Calculated properties

wurtzite SiGe (space group P63mc) by GGA-PBEsol → longitudinal sound speed in the polycrystalline material 6.337 km/s, transverse sound velocity v$_{t}$ of the polycrystalline aggregate 3.791 km/s, Debye temperature (elastic) 449.6 K
SnSeTe, ultrathin sheet by MACE-MPA-0 (machine-learned potential) → wavenumber of the lowest-lying optical phonon at the Brillouin zone centre (negative if imaginary) 93.99 1/cm